Calculated properties

* O(2×1)/Mo(110) with threefold-hollow adsorption at θ_O = 0.5, surface Mo atom (bonded to 2 O and 10 Mo, and to O and C of the adsorbate; 1.0 Å below the adsorbate-free surface's top heavy atom) beside intact adsorbed W(CO)6, at a coverage of 0.89/nm²: r2SCAN+rVV10 (remark: at best metastable, as a reacted form is lower) Mo-O bond length (min) 2.05 Å, Mo-O bond length (max) 2.08 Å, shortest Mo–Mo bond 2.63 Å, maximum Mo–Mo bond length 3.22 Å, bond length between surface Mo and adsorbate O 2.21 Å, bond length between surface Mo and adsorbate C 2.48 Å